First-principles data

According to MACE-MPA-0 (machine-learned potential), AuAg3 (space group I4/mmm) (-1% biaxial strain parallel to (001)) (remark: without LO-TO splitting) has a highest zone-center phonon of 144 cm-1.

According to BEEF-vdW, Sr2AgAs (space group Fm-3m) (remark: without LO-TO splitting) has a highest zone-center phonon of 116 cm-1.

According to PET-OMat-S (machine-learned potential), Ba3La3AlGa2Si3 (space group C2) (remark: without LO-TO splitting) has a highest zone-center phonon of 312 cm-1.

At the LDA level, InGa3P3Sb (space group P3m1) (remark: without LO-TO splitting) shows a highest zone-center phonon of 373 cm-1.

According to r²SCAN, Mg3Y6Cu2Ni (space group Cmmm) (+1% biaxial strain in the (010) plane) (remark: without LO-TO splitting) has a highest zone-center phonon of 218 cm-1.

At the PET-MAD-S 1.6 (machine-learned potential) level, Hg4ZnS4Te (space group Imm2) (remark: without LO-TO splitting) shows a highest zone-center phonon of 271 cm-1.

At the r²SCAN level, Ta2VMo (space group Fm-3m) (remark: without LO-TO splitting) shows a highest zone-center phonon of 243 cm-1.

At the GGA-PBEsol level, Ti3WCN3 (space group P4/mmm) (remark: without LO-TO splitting) shows a highest zone-center phonon of 635 cm-1.

At the r²SCAN level, MgZnSi2Sb3P (space group P1) (+1.6% strain along [001], no Poisson relaxation) (remark: without LO-TO splitting) shows a highest zone-center phonon of 412 cm-1.

At the r²SCAN level, Rb4ZnP2 (space group R-3m) (remark: without LO-TO splitting) shows a highest zone-center phonon of 414 cm-1.

According to GGA-PBEsol, ordered Sr0.2Ca0.8O (space group C2/m) ((001) plane strained biaxially by +1.6%, remaining dimensions unchanged) (remark: without LO-TO splitting) has a highest zone-center phonon of 456 cm-1.

At the r²SCAN level, NiAl4Ge (space group P4/mmm) (remark: without LO-TO splitting) shows a highest zone-center phonon of 372 cm-1.

According to PET-OMat-S (machine-learned potential), Ba2Te2SeS (space group P1) (+2.4% biaxial strain parallel to (001)) (remark: without LO-TO splitting) has a highest zone-center phonon of 299 cm-1.

At the HSE level, MnAl (space group P4/mmm) (at 5 GPa) (remark: doubtful; without LO-TO splitting) shows a highest zone-center phonon of 303 cm-1.

At the MACE-MPA-0 (machine-learned potential) level, Na2AgPO4 (space group I-42m) (remark: without LO-TO splitting) shows a highest zone-center phonon of 923 cm-1.

According to r²SCAN, Tl3AsSe3 (space group R3m) (at 1 GPa) (remark: without LO-TO splitting) has a highest zone-center phonon of 245 cm-1.

At the r2SCAN+D3(BJ) level, ScHAt2 (space group P6_3/mmc) (remark: without LO-TO splitting) shows a highest zone-center phonon of 879 cm-1.

According to GGA-PBEsol, NiSnO3 (space group R-3) ([11-20] axis strained uniaxially by -2.25%) (remark: without LO-TO splitting) has a highest zone-center phonon of 596 cm-1.

At the PBEsol+D4 level, wurtzite MgSe (remark: without LO-TO splitting) shows a highest zone-center phonon of 294 cm-1.

At the PET-OMAD-S (machine-learned potential) level, 4H-Ag (+2% biaxial strain parallel to (0001)) (remark: without LO-TO splitting) shows a highest zone-center phonon of 178 cm-1.

At the r²SCAN level, BSi2As (space group I-42d) (+1% biaxial strain in the (100) plane, other dimensions held) (remark: without LO-TO splitting) shows a highest zone-center phonon of 735 cm-1.

At the PET-OMat-S (machine-learned potential) level, Sb5AlN3P3 (space group P3m1) (in the In5AlN3P3 lattice) (remark: without LO-TO splitting) shows a highest zone-center phonon of 617 cm-1.

According to MACE-MPA-0 (machine-learned potential), Zr3PdCu2Al3 (space group P-62m) (remark: without LO-TO splitting) has a highest zone-center phonon of 297 cm-1.

At the GGA-PBEsol level, Ag2CdGeSe3Te (space group Cm) (-0.8% biaxial strain parallel to (010)) (remark: without LO-TO splitting) shows a highest zone-center phonon of 257 cm-1.

According to EAM (force field), Ta2AgPdAl2 (space group C2/m) (in the Ta2CuPdAl2 lattice) (remark: doubtful: it relaxed to a cell whose proportions differ from the given one's by over 8%; without LO-TO splitting) has a highest zone-center phonon of 455 cm-1.

At the r²SCAN level, Hf2MnAu (space group P4/mmm) (in the Hf2MoAu lattice) (remark: doubtful; without LO-TO splitting) shows a highest zone-center phonon of 211 cm-1.

At the r²SCAN level, CaMgSi (space group F-43m) (remark: without LO-TO splitting) shows a highest zone-center phonon of 277 cm-1.

At the r²SCAN level, Ta2Ge (space group I4/mcm) (remark: without LO-TO splitting) shows a highest zone-center phonon of 298 cm-1.

According to r²SCAN, BaIrF6 (space group R-3m) (remark: without LO-TO splitting) has a highest zone-center phonon of 623 cm-1.

According to r²SCAN, RbTlIn2Cl4 (space group P2/m) ((010) plane strained biaxially by +3.6%, remaining dimensions unchanged) (remark: without LO-TO splitting) has a highest zone-center phonon of 137 cm-1.

At the r²SCAN level, Cu4SiGeTe6 (space group Cm) (remark: without LO-TO splitting) shows a highest zone-center phonon of 344 cm-1.

According to r²SCAN, AgMg2GaSe4 (space group I-42m) (remark: without LO-TO splitting) has a highest zone-center phonon of 283 cm-1.